{"formula": "F2 adsorbed on OH/H2O-terminated GaN(0001), 3 OH and 1 H2O per 4 top Ga atoms", "case": "molecular adsorption, coverage 0.95 nm⁻²", "xc": "r2SCAN+rVV10", "remark": "the slab has an unscreened polarization field; the surface is metastable, as it has a lower form; at best metastable, as a reacted form is lower in r2SCAN+rVV10", "shortest donor-H-to-acceptor distance in O-H···F hydrogen bonds from the surface [Å]": 1.96, "largest change in d(F–F) from the free to the adsorbed molecule [Å]": 0.177}
{"formula": "MeOH adsorbed on Ge(100)-(2×1), with one SH and one H on each dimer, and every SH on the same side of the row", "case": "molecular adsorption, coverage 0.78 nm⁻²", "xc": "r2SCAN+rVV10", "shortest donor-H-to-acceptor distance in S-H···O hydrogen bonds from the surface [Å]": 1.94, "largest adsorption-induced change in O-H bond length [Å]": 0.015, "largest adsorption-induced change in C-O bond length [Å]": 0.008, "largest adsorption-induced change in C-H bond length [Å]": 0.007}
{"formula": "aniline adsorbed on hydroxylated MgO(111), with 13.1 bridging OH per nm²", "case": "molecular adsorption, coverage 1.09 nm⁻²", "xc": "r2SCAN+rVV10", "length of the shortest N-H···O H-bond, measured from the adsorbate H atom to the acceptor [Å]": 2.11, "largest adsorption-induced change in N-H bond length [Å]": 0.015}